Calculated properties

According to HSE06 on r2SCAN geometries, a Zn atom (bonded to 5 O; 3.89 Å from the defect) at an O vacancy (charge 0; the missing O was bonded to 2 In, 1 Ga and 1 Zn; nearest metals Zn at 1.5 Å, Ga at 1.6 Å, In at 2.3 Å, In at 2.6 Å and Zn at 3.8 Å) in InGaZnO$_4$ in a low-density amorphous state at 5.53 g/cm³ (remark: such values missed their lab check; a learned potential made the glass) has a C_Q (e²qQ/h) of ⁶⁷Zn of -20.3 MHz.